Computed values

Sn5Si6 [C2/c, #15], at 8 GPa by PBEsol -> lattice constant a 8.790 Å, lattice constant b 8.441 Å, lattice constant c 11.59 Å, density 5.953 g/cm³, mean distance to the nearest neighbour 2.527 Å, shortest distance from Sn to its first shell of neighbours 2.666 Å
VNbO4 [P21] by r²SCAN -> hole mass (harmonic mean over directions) 1.995 m_e, largest spin moment on one atom 1.437 μB
InAlP2 [P-4m2, #115], -1% uniaxial strain along [001] by GFN1-xTB (tight binding) (remark: without LO-TO splitting) -> highest zone-center phonon frequency 369 cm-1
NiSbSe4 [P2/m, #10] by PBE -> density of states within about 0.2 eV of the Fermi level 0.480 states/eV per atom
Ga3AlN4 [Amm2], +2% uniaxial strain along [010] by MACE-MPA-0 (machine-learned potential) -> volume 11.5 Å³/atom
MoNi [P4/mmm, #123] by MACE-MPA-0 (machine-learned potential) -> lowest optical phonon at the zone centre (negative if imaginary) 66.77 cm⁻¹
Al2PAs [Pmn21] by HSE06 -> calculated smallest direct gap 2.095 eV
TiCu [P-6m2] by SCAN -> density of states within about 0.2 eV of the Fermi level 1.086 states/eV per atom, mean Fermi velocity 2.883 10⁵ m/s
InGaAl2Se6 [R3] by PW91 (remark: doubtful: the gap is so narrow that the bands may be inverted) -> mean electron effective mass 0.05 m_e
Hf3N4 [Fd-3m] by PBEsol (remark: without LO-TO splitting) -> highest zone-center phonon frequency 813 cm-1
SnPtSe4 [P-3m1, #164], -0.75% biaxial strain in the (0001) plane by rVV10 -> density of states within about 0.2 eV of the Fermi level 0.170 states/eV per atom, energy relative to the unstrained cell 1.025 meV/atom, mean in-plane stress, positive in tension -0.915 GPa
Sr2AlTaO6 [P4/mmm], +1.5% biaxial strain in the (110) plane by rev-vdW-DF2 -> mean electron effective mass 0.43 m_e
sodium cobalt oxide [Pmmn, #59] by PBE -> net magnetic moment 0.50 μB/atom
KNaMgF4 [I4mm], -1.2% biaxial strain in the (001) plane by HSE06@PBE -> calculated band gap 8.46 eV
Sr2HfTiO6 [I4/m, #87] by LDA (remark: doubtful) -> mean electron effective mass 0.75 m_e
Cd4Mn2Se3Te3 [Pm], -3.6% biaxial strain in the (001) plane by PBE -> volume 30.2 Å³/atom